DFT results

The recoil ejection of F from the surface of aminated monoclinic HfO2(001), with 3.8 bridging NH2 and 3.8 bridging OH per nm², then modified (added HF: 0.9 per nm²) (T = 0 K, cell area A = 1.06 nm², outward recoil ⊥ surface, F bound to 2 substrate Hf atoms, height −1.60 Å relative to the topmost atom) was studied in r²SCAN molecular dynamics (remark: not checked against measurements; the fragment may still share charge with the slab where its flight was stopped), where its threshold recoil energy equals 9.80 eV and its ratio of the threshold recoil energy to the frozen-atom removal energy equals 1.31.